Simulation summary

Calculations on the reaction SbH3(g) → SbH2* + H* (dissociative adsorption) at two neighbouring top atoms (bare Si and bare Si) on Si(111) surface with all other surface sites capped by H (surface cell area 1.15 nm²) with RPBE//r²SCAN+rVV10 (remark: not checked against measurements) yield a ΔE_ads before reaction (negative if bound) of -0.33 eV and an overall reaction energy, from the separated reactants to the product of -2.36 eV.

Calculations on the etch step (*O)2SiF(OH) + H2O(g) → (*O)SiF(OH)2 + *OH (H2O breaking the Si-O back bond) on amorphous SiO2 with 4.1 OH per nm² (at a site where one Si atom starts bonded to F at 1.59, O at 1.59, O at 1.61, O at 1.63 Å, 1.45 nm² cell) with RPBE//r²SCAN+rVV10 (remark: not checked against measurements; one patch of a glass that a learned potential made; one site of one small amorphous model; the reference surface relaxed to a lower form; the surface is metastable, as it has a lower form) yield an adsorption energy of the reactant in the initial state, negative when bound of -0.29 eV, a reaction energy ΔE_r from the isolated reactants to the product of 0.37 eV and a reaction energy relative to the separated reactants, at the most favorable site found of -0.37 eV.